r²SCAN+rVV10 gives AgSnSe2 (R-3m) an enthalpy of formation of -0.4 eV atom⁻¹. Experiment gives AgSnSe2 (Fm-3m) a formation enthalpy of -148 kJ/mol (298 K, EMF).

r²SCAN+rVV10 predicts that TiSnS3 (Pnma) has an enthalpy of formation of -1.0 eV atom⁻¹.